DFT results

bixbyite In2O3, vanadium on the indium site, charge +1, spin 1/2, on the In site with 6 O at a mean 2.19 Å, about C2 symmetry, nucleus: In with 6 O at 2.13 to 2.26 Å, 3.35 Å from the atom with the most spin, mean of 2 alike by HSE06 (remark: the isotropic part lacks core polarization) -> ¹¹⁵In HFC tensor principal value closest to zero 98.2 MHz, indium-115 hyperfine tensor eigenvalue with the second-largest absolute value 98.2 MHz, A(¹¹⁵In) principal value (largest in magnitude) 106 MHz